First-principles data

amorphous-phase InGaZnO₄, O atom (bonded to 2 In and 1 Ga; 3.36 Å from the defect) at an O vacancy holding two H (charge +2; as one H on metal and a hydroxyl; the missing O was bonded to 1 In, 1 Ga and 1 Zn; nearest metals Ga at 1.8 Å, In at 2.4 Å, Zn at 2.5 Å, Zn at 3.0 Å and Ga at 3.6 Å) | HSE06 on r2SCAN geometries (remark: such values missed their lab check; a learned potential made the glass) | C_Q (e²qQ/h) of ¹⁷O: 6.74 MHz